r²SCAN run on GaN (gallium nitride), complex formed by a hydrogen interstitial defect and a fluorine substitutional on nitrogen, charge state +1 (remark: such values missed their lab check) finished: ΔEB(N 1s) relative to the perfect crystal (initial state, mean of 2 atoms 3.0 Å from the defect centre) = 0.37 eV, mean N 1s BE shift vs. defect-free bulk in the initial-state approximation (2 atoms 3.1 Å from the defect centre, lower-valued of 2 groups at this distance) = 0.32 eV, initial-state N 1s core-level binding energy shift relative to the pristine crystal for an atom 3.1 Å from the defect center (higher value of 2 inequivalent site types at that distance) = 0.57 eV, initial-state ΔEB(N 1s), defective minus perfect crystal, for a single atom 3.2 Å from the defect centre (lower signed value of 2 site types there) = 0.51 eV, initial-state ΔEB(N 1s) w.r.t. perfect crystal (avg. of 2 atoms at r = 3.2 Å from defect center, higher-valued of 2 site types at this r) = 0.65 eV, N 1s initial-state CLS (binding-energy scale, perfect-crystal reference) of one atom at a distance of 3.3 Å from the defect centre = 0.57 eV